bare Ir(111), band of the bend of CH bonded to two C and Ru (the 6th highest in wavenumber of 6 such; 3 modes per cell) at the reacting site after the step RuCp2 → Ru(C5H5)* + C5H5*, 1.0 nm² cell by r2SCAN+rVV10 (remark: such values missed their lab check in r2SCAN+rVV10; the product may have lower forms) → harmonic vibrational frequency of the band's lowest mode 800 cm-1, harmonic wave number of the uppermost mode in the band 822 cm-1
zinc-blende GaAs (No. 216), Ta_Ga, in the q = +2 charge state by DFT (r2SCAN) → Ta self-force constant (same in all directions) 17.4 eV/Å²
shorted FeCAP made of (001)-oriented Pca21 Hf0.5Zr0.5O2 and (111)-oriented, nitrogen-terminated TiN electrodes, 8 cation planes thick, ordered alloy, rock-salt TiN strained to fit the film, abrupt single-domain model, polarization counted from cubic fluorite, with 1 O added for each outermost cation at its top interface, polarized away from the top interface by spin-polarized r2SCAN+rVV10 on geometries relaxed without spin (remark: not checked against measurements; an electrode reconstructed; an electrode reconstructed in the reference capacitor; includes any change in the interface's reconstruction) → oxidation energy of the stoichiometric interface (relative to O2 at 0 K, uncorrected) -2.71 eV per O added
bixbyite In2O3 (Ia-3), Rh on In's site, charge +2, spin 1, on the In site with 6 O at a mean 2.18 Å, about Ci symmetry, nucleus: In with 6 O at 2.10 to 2.45 Å, 3.39 Å from the atom with the most spin, mean of 2 alike by DD-PBE0 on HSE06 geometries (remark: the isotropic part lacks core polarization) → ¹¹⁵In isotropic hyperfine constant -0.75 MHz, ¹¹⁵In anisotropic HF coupling A_aniso (A∥ = A_iso + 2A_aniso) 3.31 MHz